Calculated properties

1. Ba2MnH7 (space group Cm): PET-OMat-S+D3(BJ) (machine-learned potential) Hill shear modulus 9.73 GPa, VRH Young's modulus 26.96 GPa, Hill-averaged Poisson ratio 0.386, longitudinal sound velocity vl (polycrystalline) 3.470 km/s, polycrystalline transverse sound velocity 1.498 km/s, Debye temperature ΘD from the average sound velocity 214.9 K
2. Ag2Cu4AsPS8 (space group Pm): MACE-MPA-0 (machine-learned potential) Hill shear modulus 20.31 GPa, VRH Young's modulus 54.37 GPa, frequency of the highest optical mode at Γ in the computed cell 417.4 cm-1, formation energy referenced to the Pmn21 phases of AgCu2PS4 and AgCu2AsS4 1.605 meV atom⁻¹, Hill-averaged Poisson ratio 0.338, longitudinal sound velocity vl (polycrystalline) 4.332 km/s
3. PbAg2SiS3Se (space group P1): PET-OMAD-S (machine-learned potential) Hill shear modulus 12.39 GPa, VRH Young's modulus 33.48 GPa, Hill-averaged Poisson ratio 0.351, longitudinal sound velocity vl (polycrystalline) 3.020 km/s, polycrystalline transverse sound velocity 1.447 km/s, Debye temperature ΘD from the average sound velocity 173.0 K
4. CdHg3Sb4As4 (space group R3m): PET-OMat-S (machine-learned potential) (remark: doubtful: it relaxed to a cell whose proportions differ from the given one's by over 8%) Hill shear modulus 8.92 GPa, VRH Young's modulus 22.74 GPa, elastic tensor component C11 44.38 GPa, elastic tensor component C12 17.62 GPa, elastic tensor component C13 10.15 GPa, elastic tensor component C33 14.38 GPa
5. Hf3Te2SeH3I3 (space group Cm): SevenNet-l3i5+D3(BJ) (machine-learned potential) Hill shear modulus 28.37 GPa, VRH Young's modulus 74.35 GPa, frequency of the highest optical mode at Γ in the computed cell 1550 cm-1, formation energy referenced to the R3m phases of HfTeHI and HfSeHI -3.379 meV atom⁻¹, Hill-averaged Poisson ratio 0.310
6. Ti2GeN (space group R-3m): SevenNet-0 (machine-learned potential) Hill shear modulus 49.33 GPa, VRH Young's modulus 134.1 GPa, elastic tensor component C11 220.7 GPa, elastic tensor component C12 104.3 GPa, elastic tensor component C13 134.0 GPa, elastic tensor component C33 257.6 GPa
7. Ba2SnGeO6 (space group P2_1): MACE-MPA-0 (machine-learned potential) Hill shear modulus 23.62 GPa, VRH Young's modulus 61.83 GPa, frequency of the highest optical mode at Γ in the computed cell 725.3 cm-1, formation energy referenced to the P212121 phases of BaGeO3 and BaSnO3 13.60 meV atom⁻¹, Hill-averaged Poisson ratio 0.309, longitudinal sound velocity vl (polycrystalline) 4.112 km/s
8. Cd4MgSe4Te (space group Imm2): PET-OMat-S (machine-learned potential) Hill shear modulus 14.67 GPa, VRH Young's modulus 39.44 GPa, Hill-averaged Poisson ratio 0.344, longitudinal sound velocity vl (polycrystalline) 3.522 km/s, polycrystalline transverse sound velocity 1.717 km/s, Debye temperature ΘD from the average sound velocity 183.6 K
9. Au2Cu3In (space group P-6m2): SevenNet-l3i5 (machine-learned potential) Hill shear modulus 11.76 GPa, VRH Young's modulus 34.08 GPa, elastic tensor component C11 125.8 GPa, elastic tensor component C12 113.9 GPa, elastic tensor component C13 95.30 GPa, elastic tensor component C33 150.6 GPa
10. Sr2AuSb (space group Amm2): PBEsol Hill shear modulus 20.73 GPa, VRH Young's modulus 53.40 GPa, energy per atom referenced to the Fm-3m structure 39.24 meV atom⁻¹, Hill-averaged Poisson ratio 0.288, longitudinal sound velocity vl (polycrystalline) 3.232 km/s, polycrystalline transverse sound velocity 1.763 km/s
11. PdPt2Te3Se3 (space group R3): MACE-MPA-0 (machine-learned potential) Hill shear modulus 23.18 GPa, VRH Young's modulus 61.47 GPa, frequency of the highest optical mode at Γ in the computed cell 173.3 cm-1, formation energy referenced to the P3m1 phases of PdTeSe and PtTeSe -3.231 meV atom⁻¹, Hill-averaged Poisson ratio 0.326, longitudinal sound velocity vl (polycrystalline) 3.207 km/s
12. RbCa2Cl5 (space group Immm): LDA Hill shear modulus 16.27 GPa, VRH Young's modulus 42.03 GPa, Hill-averaged Poisson ratio 0.292, longitudinal sound velocity vl (polycrystalline) 4.411 km/s, polycrystalline transverse sound velocity 2.392 km/s